Computed values

Within rVV10, VTi2Se6 (C2/m) is found to have a cell volume per atom of 22.5 Å^3/atom. Within MACE-MPA-0 (machine-learned potential), GaZn2AuBa (Fmm2) (remark: doubtful) is found to have a cell volume per atom of 23.1 Å^3/atom.